Relaxed structures from a DFT study of interstitial He at the C core of the basal 90° Shockley partial in SiC (P63mc)

They can include metastable forms and reference structures, such as a clean host or a free molecule. Learned potentials proposed many of the starting structures, and made any amorphous part.

The defect in the dipole's cell (C448HeSi448), relaxed in r2SCAN:
897
Lattice="19.5304 -20.1947 -1.4829 17.7455 20.1947 1.5496 0 0 12.3107" pbc="T T T"
C 7.01 -2.981 -0.083
Si 5.33 -2.258 -0.103
C 19.099 -17.97 -0.035
Si 20.896 -17.346 -0.034
C 20.981 -15.451 -0.011
C 15.688 -15.425 -0.015
Si 17.462 -14.801 -0.009
Si 22.774 -14.827 -0.003
C 17.499 -12.908 0.013
C 22.814 -12.921 0.022
Si 15.736 -12.276 0.014
Si 21.041 -12.286 0.02
Si 26.388 -12.311 0.046
C 10.429 -10.416 0.024
C 15.736 -10.397 0.033
C 21.052 -10.391 0.04
Si 13.963 -9.779 0.033
Si 19.272 -9.76 0.041
Si 24.619 -9.746 0.049
C 8.648 -7.952 0.006
Si 10.42 -7.358 0.038
C 31.812 -5.315 0.026
Si 6.934 -4.854 -0.032
Si 28.179 -4.573 0.036
C 33.735 -2.811 -0.009
C 28.169 -2.6 0.001
Si 31.967 -2.149 -0.024
C 26.399 -10.393 0.052
C 13.941 -7.901 0.052
C 19.25 -7.863 0.061
C 24.615 -7.829 0.065
C 29.973 -7.821 0.052
Si 15.696 -7.259 0.061
Si 21.022 -7.23 0.067
Si 26.399 -7.175 0.066
C 10.412 -5.509 0.062
C 15.645 -5.376 0.086
C 20.968 -5.339 0.089
C 26.383 -5.254 0.081
Si 12.139 -4.82 0.085
Si 17.392 -4.728 0.092
Si 22.737 -4.692 0.096
C 12.085 -2.935 0.134
C 17.278 -2.835 0.116
C 22.62 -2.799 0.126
Si 15.482 -2.22 0.126
Si 20.793 -2.187 0.12
Si 26.225 -2.074 0.133
C 20.577 -0.303 0.14
Si 18.771 0.323 0.13
Si 10.321 -2.409 0.158
C 15.257 -0.335 0.154
Si 13.43 0.277 0.199
Si 24.047 0.37 0.196
C 25.841 -0.219 0.301
C 9.899 -0.576 0.456
C 8.31 -0.566 1.105
C 29.62 -0.194 1.302
C 4.435 -2.878 1.448
Si 7.891 -2.396 1.443
C 2.927 -0.32 1.411
Si 4.754 0.291 1.366
Si 31.41 0.387 1.423
C 4.928 2.182 1.433
Si 6.769 2.761 1.446
Si 18.242 -17.333 1.506
C 23.655 -15.471 1.531
C 18.327 -15.441 1.526
Si 14.832 -14.777 1.527
Si 20.109 -14.812 1.531
C 14.857 -12.894 1.549
Si 7.767 -7.352 1.538
C 7.779 -5.496 1.521
C 30.998 -2.758 1.528
Si 2.711 -2.215 1.45
Si 34.669 -2.185 1.524
Si 29.208 -2.05 1.499
C 34.878 -0.291 1.487
Si 36.681 0.333 1.499
C 31.585 2.275 1.497
Si 33.359 2.882 1.51
Si 28.166 3.021 1.525
C 6.819 4.675 1.494
C 28.178 4.869 1.54
Si 29.948 5.451 1.538
Si 10.431 10.443 1.544
C 15.8 12.31 1.529
C 21.099 12.283 1.534
Si 17.584 12.932 1.527
Si 22.871 12.886 1.535
Si 12.242 12.977 1.528
C 17.644 14.824 1.505
C 22.908 14.762 1.511
Si 14.099 15.486 1.502
Si 19.434 15.451 1.5
C 19.553 17.348 1.469
Si 17.809 17.995 1.469
C 20.15 -12.913 1.555
C 25.488 -12.944 1.576
Si 13.091 -12.272 1.551
Si 18.382 -12.283 1.555
Si 23.712 -12.294 1.567
C 13.088 -10.406 1.568
C 18.388 -10.394 1.575
C 23.725 -10.388 1.584
Si 11.313 -9.807 1.566
Si 16.613 -9.765 1.576
Si 21.942 -9.754 1.583
Si 27.291 -9.745 1.594
C 11.302 -7.946 1.577
C 16.588 -7.875 1.597
C 21.928 -7.85 1.602
C 27.296 -7.816 1.601
Si 13.054 -7.299 1.593
Si 18.352 -7.243 1.603
Si 23.706 -7.208 1.607
Si 29.08 -7.168 1.589
C 13.019 -5.425 1.62
C 18.295 -5.355 1.626
C 23.665 -5.309 1.628
C 29.092 -5.233 1.576
Si 9.543 -4.92 1.603
Si 14.753 -4.753 1.63
Si 20.054 -4.714 1.632
Si 30.924 -4.658 1.562
Si 25.445 -4.644 1.631
C 21.25 2.229 1.647
C 26.43 2.39 1.638
Si 17.703 2.837 1.641
Si 22.987 2.877 1.646
C 12.241 4.672 1.605
C 17.616 4.726 1.611
C 22.922 4.761 1.611
Si 8.628 5.289 1.561
Si 14.024 5.332 1.604
Si 19.381 5.365 1.607
Si 24.664 5.431 1.596
C 8.636 7.224 1.554
C 13.993 7.24 1.578
C 19.34 7.258 1.583
C 24.643 7.301 1.578
C 29.954 7.32 1.559
Si 12.206 7.867 1.569
Si 17.559 7.88 1.578
Si 22.869 7.894 1.579
Si 28.18 7.921 1.562
C 12.207 9.781 1.55
C 17.551 9.771 1.557
C 22.856 9.766 1.562
Si 15.777 10.408 1.55
Si 21.089 10.396 1.556
Si 26.397 10.379 1.566
C 9.558 -3.091 1.667
C 14.653 -2.861 1.663
C 19.934 -2.821 1.656
C 25.351 -2.745 1.669
Si 12.869 -2.263 1.683
Si 18.126 -2.202 1.657
Si 23.486 -2.156 1.67
C 17.921 -0.316 1.671
C 23.219 -0.278 1.721
Si 16.108 0.308 1.683
Si 21.419 0.338 1.683
C 10.524 2.076 1.668
C 15.941 2.202 1.651
Si 12.315 2.769 1.652
C 12.581 -0.38 1.766
Si 10.71 0.175 1.898
Si 26.623 0.545 1.883
Si 7.493 0.204 2.749
Si 28.832 0.549 2.805
C 5.619 -0.361 2.875
C 19.1 -17.97 3.042
Si 20.898 -17.345 3.042
Si 6.934 -4.854 3.046
C 7.011 -2.982 2.994
Si 5.332 -2.255 2.974
C 32.236 -0.262 2.976
Si 2.07 0.321 2.959
Si 34.034 0.349 3.021
C 7.685 2.104 2.973
C 2.236 2.213 2.982
C 34.203 2.24 3.047
C 29.008 2.395 3.042
Si 4.05 2.826 2.978
Si 30.766 2.944 3.044
Si 5.93 5.332 3.033
C 14.975 14.842 3.044
C 20.288 14.806 3.044
Si 22.069 15.42 3.041
Si 16.778 15.465 3.04
C 16.894 17.363 3.013
C 20.982 -15.451 3.066
C 15.688 -15.424 3.062
Si 17.461 -14.801 3.068
Si 22.775 -14.826 3.074
C 17.499 -12.908 3.09
C 22.814 -12.921 3.1
Si 15.736 -12.276 3.092
Si 21.041 -12.286 3.098
Si 26.389 -12.313 3.123
C 10.429 -10.416 3.102
C 15.736 -10.397 3.111
C 21.052 -10.391 3.118
C 26.399 -10.395 3.129
Si 13.963 -9.779 3.111
Si 19.272 -9.76 3.119
Si 24.619 -9.747 3.127
C 8.648 -7.953 3.083
C 13.941 -7.901 3.13
C 19.25 -7.863 3.139
C 24.615 -7.829 3.143
C 29.973 -7.822 3.129
Si 10.42 -7.359 3.116
Si 15.696 -7.259 3.139
Si 21.022 -7.23 3.144
Si 26.399 -7.175 3.144
C 10.412 -5.51 3.14
C 31.812 -5.315 3.104
Si 28.179 -4.573 3.113
C 33.735 -2.811 3.069
C 28.169 -2.6 3.079
Si 31.967 -2.149 3.053
Si 9.545 2.692 3.147
C 9.529 4.626 3.119
C 14.939 4.71 3.149
C 25.545 4.832 3.136
C 30.811 4.817 3.071
Si 11.322 5.297 3.132
Si 16.712 5.354 3.145
Si 22.031 5.382 3.145
Si 27.3 5.466 3.09
C 11.311 7.221 3.109
C 16.672 7.252 3.12
C 21.996 7.267 3.122
C 27.295 7.326 3.1
Si 9.531 7.868 3.094
Si 14.886 7.873 3.114
Si 20.22 7.883 3.119
Si 25.52 7.912 3.112
C 9.538 9.792 3.083
C 14.883 9.773 3.093
C 20.208 9.767 3.098
C 25.511 9.773 3.106
Si 13.106 10.418 3.086
Si 18.438 10.404 3.092
Si 23.738 10.385 3.099
C 13.127 12.33 3.069
C 18.457 12.299 3.069
C 23.739 12.258 3.079
Si 14.92 12.945 3.065
Si 20.234 12.918 3.068
C 15.645 -5.376 3.164
C 20.968 -5.339 3.166
C 26.383 -5.254 3.158
Si 12.139 -4.821 3.163
Si 17.392 -4.728 3.169
Si 22.737 -4.692 3.174
C 12.085 -2.936 3.211
C 17.278 -2.835 3.194
C 22.62 -2.799 3.204
Si 10.321 -2.412 3.236
Si 15.483 -2.22 3.204
Si 20.793 -2.187 3.198
Si 26.224 -2.074 3.21
C 15.258 -0.335 3.231
C 20.577 -0.303 3.217
Si 18.771 0.323 3.208
C 13.252 2.169 3.201
C 18.608 2.215 3.184
C 23.867 2.26 3.191
Si 15.025 2.818 3.185
Si 20.358 2.851 3.18
Si 25.57 2.971 3.175
C 20.277 4.737 3.151
Si 13.431 0.277 3.277
Si 24.047 0.37 3.274
C 25.841 -0.219 3.379
C 9.898 -0.578 3.533
C 8.31 -0.561 4.18
C 29.62 -0.194 4.379
Si 4.758 0.292 4.443
C 4.436 -2.876 4.525
Si 7.89 -2.394 4.52
Si 2.712 -2.214 4.527
C 2.93 -0.318 4.488
Si 31.41 0.387 4.501
C 4.936 2.184 4.507
Si 6.777 2.768 4.518
C 19.553 17.349 4.546
Si 17.81 17.995 4.547
C 18.005 19.891 4.52
Si 18.242 -17.333 4.583
C 23.656 -15.471 4.608
C 18.327 -15.441 4.604
Si 14.832 -14.777 4.605
Si 20.108 -14.812 4.608
C 14.857 -12.894 4.627
C 20.15 -12.913 4.632
Si 13.091 -12.272 4.628
Si 18.382 -12.283 4.633
Si 23.712 -12.294 4.644
C 13.088 -10.406 4.646
Si 11.313 -9.807 4.644
Si 7.766 -7.352 4.616
C 7.779 -5.497 4.599
Si 30.924 -4.658 4.64
C 30.998 -2.758 4.606
Si 34.669 -2.185 4.601
Si 29.208 -2.05 4.577
C 34.878 -0.291 4.565
Si 36.682 0.333 4.576
C 31.585 2.275 4.575
Si 33.358 2.882 4.588
Si 28.166 3.021 4.602
C 6.82 4.677 4.571
C 28.178 4.869 4.618
Si 8.627 5.288 4.636
Si 29.948 5.451 4.616
C 8.636 7.221 4.631
C 29.954 7.32 4.636
Si 12.205 7.866 4.646
Si 28.18 7.921 4.64
C 12.207 9.78 4.627
C 17.551 9.771 4.634
C 22.856 9.766 4.64
Si 10.43 10.442 4.62
Si 15.777 10.408 4.628
Si 21.089 10.396 4.634
Si 26.397 10.379 4.644
C 15.8 12.31 4.607
C 21.099 12.283 4.611
Si 17.584 12.932 4.604
Si 22.871 12.886 4.613
Si 12.242 12.977 4.605
C 17.644 14.824 4.582
C 22.908 14.762 4.589
Si 14.099 15.486 4.579
Si 19.434 15.451 4.578
C 25.488 -12.944 4.654
C 18.388 -10.394 4.653
C 23.725 -10.388 4.661
Si 16.613 -9.765 4.654
Si 21.942 -9.754 4.661
Si 27.291 -9.744 4.671
C 11.302 -7.946 4.655
C 16.588 -7.875 4.674
C 21.928 -7.85 4.68
C 27.296 -7.816 4.679
Si 13.054 -7.299 4.671
Si 18.352 -7.243 4.681
Si 23.706 -7.208 4.685
Si 29.08 -7.168 4.666
C 13.019 -5.425 4.698
C 18.295 -5.355 4.704
C 23.665 -5.309 4.706
C 29.092 -5.233 4.654
Si 9.542 -4.92 4.68
Si 14.752 -4.753 4.708
Si 20.054 -4.714 4.71
Si 25.445 -4.644 4.709
C 9.557 -3.091 4.745
C 14.652 -2.86 4.74
C 19.934 -2.821 4.734
C 25.351 -2.745 4.746
Si 18.126 -2.202 4.734
Si 23.486 -2.156 4.747
C 17.922 -0.317 4.748
C 10.513 2.083 4.725
C 15.943 2.201 4.728
C 21.25 2.229 4.724
C 26.43 2.39 4.716
Si 12.308 2.769 4.725
Si 17.705 2.837 4.718
Si 22.987 2.877 4.724
C 12.24 4.672 4.68
C 17.617 4.726 4.689
C 22.922 4.761 4.688
Si 14.024 5.332 4.68
Si 19.381 5.365 4.685
Si 24.664 5.431 4.674
C 13.993 7.24 4.656
C 19.34 7.258 4.661
C 24.643 7.301 4.655
Si 17.56 7.88 4.656
Si 22.869 7.894 4.657
Si 12.868 -2.262 4.76
C 12.579 -0.379 4.842
C 23.219 -0.278 4.799
Si 16.109 0.308 4.761
Si 21.419 0.338 4.76
Si 10.707 0.182 4.971
Si 26.623 0.545 4.961
Si 7.493 0.205 5.826
Si 28.832 0.549 5.883
C 5.619 -0.36 5.953
Si 2.071 0.321 6.035
C 7.686 2.105 6.045
C 19.099 -17.97 6.118
Si 20.896 -17.346 6.117
C 20.981 -15.451 6.143
C 15.688 -15.425 6.14
Si 17.461 -14.801 6.146
Si 6.934 -4.854 6.123
C 7.01 -2.981 6.072
C 33.735 -2.811 6.146
Si 5.332 -2.255 6.052
Si 31.967 -2.149 6.131
C 32.236 -0.262 6.054
Si 34.034 0.349 6.098
C 2.238 2.213 6.058
C 34.203 2.24 6.124
C 29.008 2.395 6.119
Si 4.053 2.826 6.053
Si 30.766 2.944 6.121
C 30.811 4.817 6.149
Si 5.931 5.333 6.112
C 13.127 12.331 6.146
C 18.457 12.299 6.147
Si 14.92 12.946 6.142
Si 20.234 12.918 6.146
C 14.976 14.842 6.122
C 20.289 14.807 6.122
Si 22.07 15.421 6.118
Si 16.778 15.466 6.117
C 16.894 17.363 6.091
Si 22.774 -14.827 6.15
C 17.499 -12.908 6.168
C 22.814 -12.921 6.177
Si 15.736 -12.276 6.169
Si 21.041 -12.286 6.176
Si 26.388 -12.31 6.199
C 10.429 -10.416 6.179
C 15.736 -10.397 6.188
C 21.052 -10.391 6.195
C 26.399 -10.392 6.206
Si 13.963 -9.779 6.189
Si 19.272 -9.76 6.196
Si 24.619 -9.745 6.204
C 8.648 -7.953 6.161
C 13.941 -7.901 6.207
C 19.25 -7.863 6.216
C 24.615 -7.829 6.22
C 29.973 -7.821 6.206
Si 10.42 -7.358 6.194
Si 15.696 -7.259 6.216
Si 21.022 -7.23 6.222
Si 26.399 -7.175 6.221
C 10.412 -5.509 6.218
C 15.645 -5.376 6.242
C 20.968 -5.339 6.244
C 26.383 -5.254 6.236
C 31.813 -5.315 6.182
Si 12.139 -4.821 6.241
Si 17.392 -4.728 6.247
Si 28.179 -4.573 6.191
C 28.169 -2.6 6.156
Si 9.546 2.694 6.207
C 9.53 4.628 6.19
C 14.94 4.71 6.225
C 20.277 4.737 6.229
C 25.545 4.832 6.214
Si 11.323 5.298 6.208
Si 16.713 5.354 6.222
Si 22.031 5.382 6.223
Si 27.3 5.466 6.168
C 11.312 7.222 6.187
C 16.673 7.252 6.198
C 21.996 7.267 6.2
C 27.295 7.326 6.177
Si 9.532 7.87 6.17
Si 14.886 7.874 6.191
Si 20.22 7.883 6.196
Si 25.52 7.912 6.19
C 9.538 9.793 6.159
C 14.883 9.773 6.17
C 20.208 9.767 6.176
C 25.511 9.772 6.184
Si 13.106 10.419 6.163
Si 18.438 10.404 6.169
Si 23.738 10.385 6.176
C 23.739 12.258 6.157
Si 22.737 -4.692 6.251
C 12.084 -2.936 6.289
C 17.278 -2.835 6.272
C 22.62 -2.799 6.281
Si 10.32 -2.411 6.312
Si 15.483 -2.22 6.281
Si 20.793 -2.187 6.276
Si 26.225 -2.074 6.288
C 15.258 -0.335 6.308
C 20.577 -0.304 6.295
Si 18.771 0.323 6.286
C 13.253 2.17 6.274
C 18.607 2.215 6.262
C 23.867 2.26 6.269
Si 15.025 2.818 6.26
Si 20.358 2.851 6.258
Si 25.57 2.971 6.253
Si 13.431 0.277 6.353
Si 24.047 0.37 6.352
C 25.841 -0.219 6.457
C 9.898 -0.579 6.607
C 8.309 -0.561 7.256
C 29.62 -0.194 7.457
Si 4.757 0.292 7.52
C 4.436 -2.877 7.602
Si 7.89 -2.393 7.597
Si 2.712 -2.215 7.605
C 2.929 -0.319 7.566
C 34.878 -0.291 7.642
Si 31.41 0.387 7.579
C 4.934 2.184 7.584
Si 6.776 2.767 7.594
C 6.822 4.679 7.649
C 19.553 17.349 7.624
Si 17.81 17.995 7.624
C 18.005 19.891 7.597
Si 18.242 -17.333 7.66
C 23.653 -15.472 7.685
C 18.327 -15.441 7.681
Si 14.832 -14.777 7.682
Si 20.109 -14.812 7.686
C 14.857 -12.894 7.704
C 20.151 -12.913 7.71
C 25.488 -12.941 7.731
Si 13.091 -12.272 7.706
Si 18.382 -12.283 7.711
Si 23.712 -12.293 7.722
C 13.088 -10.406 7.723
C 18.388 -10.394 7.731
C 23.725 -10.387 7.739
Si 11.313 -9.807 7.721
Si 16.613 -9.765 7.732
Si 21.942 -9.754 7.739
Si 27.291 -9.742 7.748
C 11.302 -7.946 7.733
Si 7.767 -7.351 7.694
Si 13.054 -7.299 7.748
Si 29.08 -7.167 7.744
C 7.779 -5.496 7.677
C 29.092 -5.233 7.732
Si 30.924 -4.658 7.718
C 30.998 -2.757 7.684
Si 34.669 -2.185 7.679
Si 29.208 -2.05 7.655
Si 36.681 0.333 7.653
C 31.585 2.275 7.652
Si 33.359 2.882 7.665
Si 28.166 3.021 7.68
C 28.178 4.869 7.696
Si 8.632 5.295 7.71
Si 29.948 5.451 7.694
C 8.636 7.228 7.706
C 13.994 7.241 7.733
C 19.34 7.258 7.739
C 24.643 7.301 7.733
C 29.954 7.32 7.714
Si 12.207 7.868 7.723
Si 17.56 7.88 7.734
Si 22.869 7.894 7.735
Si 28.18 7.921 7.718
C 12.208 9.782 7.704
C 17.551 9.771 7.712
C 22.856 9.766 7.718
Si 10.431 10.444 7.697
Si 15.777 10.408 7.705
Si 21.089 10.396 7.711
Si 26.397 10.379 7.721
C 15.8 12.31 7.685
C 21.099 12.283 7.689
Si 17.584 12.932 7.682
Si 22.871 12.886 7.69
Si 12.242 12.977 7.682
C 17.644 14.824 7.66
C 22.908 14.762 7.666
Si 14.099 15.486 7.657
Si 19.435 15.451 7.655
C 16.588 -7.875 7.752
C 21.928 -7.85 7.758
C 27.296 -7.815 7.756
Si 18.352 -7.243 7.759
Si 23.706 -7.208 7.763
C 13.019 -5.425 7.776
C 18.295 -5.355 7.782
C 23.665 -5.309 7.783
Si 9.542 -4.919 7.758
Si 14.753 -4.753 7.785
Si 20.054 -4.714 7.788
Si 25.445 -4.644 7.786
C 9.557 -3.089 7.823
C 14.653 -2.861 7.818
C 19.934 -2.821 7.812
C 25.351 -2.745 7.824
Si 12.869 -2.263 7.837
Si 18.126 -2.202 7.812
Si 23.486 -2.156 7.825
C 17.921 -0.316 7.826
Si 16.108 0.309 7.838
Si 21.419 0.338 7.838
C 10.529 2.076 7.78
C 15.941 2.202 7.806
C 21.25 2.229 7.802
C 26.43 2.39 7.794
Si 12.316 2.77 7.797
Si 17.703 2.837 7.796
Si 22.987 2.877 7.801
C 12.244 4.673 7.755
C 17.616 4.726 7.767
C 22.922 4.761 7.766
Si 14.025 5.333 7.757
Si 19.381 5.365 7.763
Si 24.664 5.431 7.752
C 12.581 -0.38 7.919
C 23.219 -0.278 7.877
Si 10.711 0.177 8.043
Si 26.623 0.545 8.039
Si 7.49 0.205 8.903
C 5.616 -0.362 9.031
Si 28.832 0.549 8.961
C 7.01 -2.981 9.149
Si 5.331 -2.256 9.129
C 32.236 -0.262 9.131
Si 2.069 0.32 9.112
C 7.678 2.099 9.118
C 2.233 2.212 9.134
Si 4.043 2.826 9.126
C 19.1 -17.97 9.197
Si 20.896 -17.346 9.197
C 20.981 -15.452 9.221
C 15.688 -15.425 9.218
Si 17.462 -14.801 9.223
Si 22.774 -14.827 9.229
C 17.499 -12.908 9.246
Si 15.736 -12.276 9.247
C 8.648 -7.952 9.239
Si 6.934 -4.854 9.201
C 33.735 -2.811 9.224
C 28.169 -2.6 9.234
Si 31.967 -2.149 9.209
Si 34.034 0.349 9.176
C 34.203 2.239 9.202
C 29.008 2.395 9.197
Si 9.576 2.682 9.245
Si 30.766 2.944 9.199
C 30.812 4.817 9.227
Si 5.928 5.334 9.19
Si 27.3 5.466 9.246
Si 9.535 7.878 9.242
C 9.538 9.797 9.236
C 14.883 9.773 9.248
Si 13.106 10.419 9.241
Si 18.438 10.404 9.247
C 13.127 12.331 9.224
C 18.457 12.299 9.225
C 23.739 12.258 9.234
Si 14.92 12.946 9.22
Si 20.234 12.918 9.223
C 14.975 14.842 9.199
C 20.289 14.807 9.199
Si 22.07 15.421 9.196
Si 16.778 15.465 9.195
C 16.894 17.363 9.168
C 22.814 -12.921 9.255
Si 21.041 -12.286 9.253
Si 26.383 -12.304 9.278
C 10.429 -10.416 9.257
C 15.736 -10.397 9.266
C 21.052 -10.391 9.273
C 26.398 -10.39 9.284
Si 13.963 -9.779 9.266
Si 19.272 -9.76 9.274
Si 24.618 -9.744 9.282
C 13.941 -7.901 9.285
C 19.25 -7.863 9.294
C 24.615 -7.828 9.298
C 29.973 -7.821 9.284
Si 10.42 -7.358 9.271
Si 15.696 -7.259 9.294
Si 21.022 -7.23 9.3
Si 26.399 -7.175 9.299
C 10.412 -5.509 9.295
C 15.645 -5.376 9.319
C 20.968 -5.339 9.322
C 26.383 -5.254 9.314
C 31.813 -5.315 9.259
Si 12.139 -4.82 9.318
Si 17.392 -4.728 9.325
Si 22.737 -4.692 9.329
Si 28.179 -4.573 9.269
C 17.278 -2.835 9.349
C 18.607 2.215 9.339
C 23.867 2.26 9.347
Si 15.022 2.818 9.339
Si 20.358 2.851 9.336
Si 25.57 2.971 9.331
C 9.543 4.648 9.251
C 14.938 4.711 9.304
C 20.277 4.737 9.307
C 25.545 4.832 9.291
Si 11.326 5.305 9.28
Si 16.711 5.354 9.3
Si 22.031 5.382 9.301
C 11.315 7.229 9.264
C 16.672 7.252 9.276
C 21.996 7.267 9.277
C 27.295 7.326 9.255
Si 14.886 7.874 9.269
Si 20.22 7.883 9.274
Si 25.52 7.912 9.268
C 20.207 9.767 9.253
C 25.511 9.773 9.261
Si 23.738 10.385 9.254
C 12.084 -2.935 9.366
C 22.62 -2.799 9.359
Si 10.32 -2.409 9.39
Si 15.482 -2.22 9.359
Si 20.793 -2.187 9.353
Si 26.225 -2.074 9.366
C 15.257 -0.334 9.386
C 20.577 -0.303 9.373
Si 13.43 0.277 9.432
Si 18.771 0.323 9.363
Si 24.047 0.37 9.429
C 13.248 2.17 9.354
C 25.841 -0.219 9.535
C 9.898 -0.574 9.686
C 8.306 -0.559 10.336
C 29.62 -0.194 10.535
C 2.924 -0.322 10.643
Si 4.749 0.282 10.598
Si 18.242 -17.333 10.738
C 4.434 -2.878 10.68
Si 7.889 -2.392 10.675
Si 2.71 -2.217 10.683
Si 29.208 -2.05 10.732
C 34.878 -0.291 10.72
Si 36.681 0.333 10.732
Si 31.41 0.387 10.656
C 4.908 2.174 10.662
C 31.585 2.275 10.73
Si 6.719 2.744 10.677
Si 33.359 2.882 10.743
C 6.811 4.682 10.727
C 17.644 14.824 10.738
C 22.908 14.762 10.744
Si 14.099 15.486 10.735
Si 19.434 15.451 10.733
C 19.553 17.348 10.701
Si 17.809 17.995 10.701
C 18.004 19.891 10.674
C 23.653 -15.472 10.765
C 18.327 -15.441 10.759
Si 14.832 -14.777 10.76
Si 20.109 -14.812 10.764
C 14.857 -12.894 10.782
C 20.151 -12.913 10.788
C 25.488 -12.942 10.81
Si 13.091 -12.272 10.784
Si 18.382 -12.283 10.788
Si 23.712 -12.294 10.8
C 13.088 -10.406 10.801
C 18.388 -10.394 10.808
C 23.725 -10.388 10.816
Si 11.313 -9.807 10.799
Si 16.613 -9.765 10.809
Si 21.942 -9.754 10.816
Si 27.291 -9.743 10.828
C 11.302 -7.946 10.81
C 16.588 -7.875 10.83
C 21.928 -7.85 10.835
C 27.296 -7.815 10.834
Si 7.767 -7.351 10.771
Si 13.054 -7.299 10.826
Si 18.352 -7.243 10.836
Si 23.706 -7.208 10.841
Si 29.08 -7.167 10.822
C 7.779 -5.496 10.754
C 29.092 -5.233 10.809
Si 9.542 -4.918 10.836
Si 30.924 -4.658 10.795
C 30.998 -2.758 10.761
Si 34.669 -2.185 10.757
Si 28.166 3.021 10.758
He 8.623 3.348 10.779
C 12.238 4.675 10.835
C 17.616 4.726 10.844
C 22.922 4.761 10.844
C 28.178 4.869 10.774
Si 8.632 5.345 10.786
Si 14.021 5.332 10.836
Si 19.38 5.365 10.841
Si 24.664 5.431 10.829
Si 29.948 5.451 10.771
C 8.638 7.247 10.785
C 13.993 7.241 10.811
C 19.34 7.258 10.816
C 24.643 7.301 10.811
C 29.954 7.32 10.792
Si 12.207 7.869 10.802
Si 17.559 7.88 10.811
Si 22.869 7.894 10.812
Si 28.18 7.921 10.795
C 12.208 9.782 10.783
C 17.551 9.771 10.79
C 22.856 9.766 10.796
Si 10.431 10.444 10.776
Si 15.777 10.408 10.783
Si 21.089 10.396 10.789
Si 26.397 10.38 10.799
C 15.8 12.31 10.762
C 21.099 12.283 10.767
Si 17.584 12.932 10.76
Si 22.871 12.886 10.768
Si 12.242 12.977 10.761
C 13.019 -5.425 10.853
C 18.295 -5.355 10.859
C 23.665 -5.309 10.861
Si 14.753 -4.753 10.863
Si 20.053 -4.714 10.865
Si 25.445 -4.644 10.864
C 9.557 -3.088 10.901
C 14.653 -2.861 10.895
C 19.934 -2.821 10.889
C 25.351 -2.745 10.902
Si 12.869 -2.262 10.915
Si 18.126 -2.202 10.89
Si 23.486 -2.156 10.903
C 17.921 -0.316 10.904
Si 16.108 0.308 10.916
Si 21.419 0.338 10.916
C 10.519 2.079 10.885
C 15.94 2.202 10.884
C 21.25 2.229 10.88
C 26.43 2.39 10.872
Si 12.307 2.769 10.882
Si 17.703 2.837 10.874
Si 22.987 2.877 10.879
C 12.581 -0.381 10.998
C 23.219 -0.278 10.955
Si 10.711 0.183 11.125
Si 26.623 0.545 11.116
Si 7.482 0.199 11.991
Si 28.832 0.549 12.038
C 5.612 -0.366 12.11
C 32.236 -0.262 12.209
Si 2.068 0.319 12.192
C 7.655 2.079 12.227
C 2.232 2.211 12.215
Si 4.042 2.826 12.216
C 16.894 17.363 12.246
Si 34.034 0.349 12.254
C 34.203 2.239 12.28
C 29.008 2.395 12.275
Si 30.766 2.944 12.277
C 30.812 4.817 12.305
Si 5.928 5.334 12.266
Si 27.3 5.466 12.324
C 11.312 7.225 12.342
C 27.295 7.326 12.333
Si 9.534 7.876 12.331
Si 14.886 7.873 12.347
Si 25.52 7.912 12.346
C 9.538 9.796 12.317
C 14.883 9.773 12.326
C 20.207 9.767 12.331
C 25.511 9.773 12.339
Si 13.106 10.419 12.319
Si 18.438 10.404 12.325
Si 23.738 10.385 12.332
C 13.127 12.331 12.302
C 18.457 12.299 12.302
C 23.739 12.258 12.312
Si 14.92 12.946 12.298
Si 20.234 12.918 12.301
C 14.975 14.842 12.277
C 20.288 14.806 12.277
Si 22.069 15.42 12.274
Si 16.778 15.465 12.272
C 13.25 2.17 12.434
C 18.607 2.215 12.417
C 23.867 2.26 12.424
Si 9.57 2.666 12.422
Si 15.023 2.818 12.418
Si 20.358 2.851 12.413
Si 25.57 2.971 12.408
C 9.535 4.636 12.36
C 14.937 4.71 12.381
C 20.277 4.737 12.384
C 25.546 4.832 12.369
Si 11.323 5.299 12.368
Si 16.711 5.354 12.378
Si 22.031 5.382 12.379
C 16.672 7.252 12.353
C 21.996 7.267 12.355
Si 20.22 7.883 12.352
C 18.003 19.891 13.753
